DFT results

TaNbW₄Mo₁₀ in P4/mmm / TM / formation energy: -0.07 eV per atom
Sr₆ZnBi₂ in P6̄2m, (101̄0)-oriented surface, 15.3 Å film / HSE12 / calculated bandgap: 0.00 eV
PtPb₂ in I4/mcm, (100)-oriented surface, 13.9 Å film / PBEsol / electron work function: 3.72 eV
In2SeS in P63mc, neutral S interstitial, 48-atom cell / r2SCAN+D3(BJ) / maximum atomic displacement in the host lattice: 1.392 angstrom
Ba3Sc2Bi4 in C2/m, neutral Ba vacancy (3-fold site), 27-atom cell, from the pure elements / r2SCAN+rVV10 (remark: doubtful: it includes the strain energy of another functional's geometry) / energy of formation: 4.24 eV
CdI2-type PdTe₂, Ag incorporated on the Pd sublattice, 1 in 9 / MGGAC / electronic DOS in a window of about ±0.4 eV centered on the Fermi energy: 0.453 states/eV per atom
SrPd₄Si₂ in P4₂/mnm, (001)-oriented surface, 5.6 Å film / HSE06 / calculated bandgap: 0.00 eV
Ga₄As₃Bi in P4̄3m / PBEsol / formation energy: -0.17 eV per atom